r2SCAN predicts that BaAg₈In₄ (space group I4/mmm) has an electronic density of states at the Fermi level N(EF) of 0.34 per eV per atom.
r2SCAN gives Zr₆C₅ (space group C2/m) an electronic density of states at the Fermi level N(EF) of 0.23 per eV per atom.
r2SCAN gives Ce₃Au₆Sn₅ (space group Pmmn) an electronic density of states at the Fermi level N(EF) of 0.41 per eV per atom.
r2SCAN gives Y₄ScPd₅ (space group P4/mmm) an electronic density of states at the Fermi level N(EF) of 0.60 per eV per atom.